LDA (VWN) run on ZrCaO3 [R-3c] finished: hole mass (harmonic mean over directions) = 0.721 m_e
HLE17 run on Ga2Al2As3Bi [Cmm2] finished: hole mass (harmonic mean over directions) = 0.081 m_e
MS0 run on LuGaO3 [R-3c] finished: hole mass (harmonic mean over directions) = 1.484 m_e
GLLB-SC run on cubic perovskite HgCsF3 [Pm-3m], (111) biaxial strain, ε = -2.4% (remark: doubtful) finished: hole mass (harmonic mean over directions) = 0.893 m_e
DFT (PBEsol) run on Al5P2As2Sb [R3m] (remark: doubtful: the gap is so narrow that the bands may be inverted) finished: hole mass (harmonic mean over directions) = 0.281 m_e
DFT (PBEsol) run on AlLi2O2F [P-3m1] (remark: doubtful) finished: hole mass (harmonic mean over directions) = 1.159 m_e
AM05 run on AgNa3Cl3Br [Pm-3m] (remark: doubtful) finished: hole mass (harmonic mean over directions) = 0.804 m_e
DFT (r2SCAN) run on Cu2RbCs3AsP [Pm] finished: hole mass (harmonic mean over directions) = 1.116 m_e, highest zone-centre vibration of the computed cell = 342.1 cm⁻¹, energy of mixing from Cs3RbCu2As2 and Cs3RbCu2P2 in the Pm structure = -2.810 meV/atom